First-principles data

scandium aluminate perovskite by r2SCAN => hole polaron binding energy (Fröhlich model) 282 meV, electron polaron binding energy (Fröhlich model) 439 meV
BaRh2Ge2 in I4/mmm by r2SCAN => phonon free energy Fph(50 K) 28 meV atom⁻¹, phonon free energy Fph(100 K) 24 meV atom⁻¹, phonon free energy Fph(200 K) 3 meV atom⁻¹, phonon free energy Fph(298 K) -29 meV atom⁻¹, phonon free energy Fph(600 K) -170 meV atom⁻¹, phonon free energy Fph(1000 K) -416 meV atom⁻¹
HoPdZn in P-62m by r2SCAN => average phonon frequency of the Ho atoms 91 cm-1, average phonon frequency of the Pd atoms 109 cm-1, average phonon frequency of the Zn atoms 128 cm-1
NiAs-type PtSb in P63/mmc by r2SCAN (remark: without LO-TO splitting) => highest optical phonon frequency at Γ 179 cm-1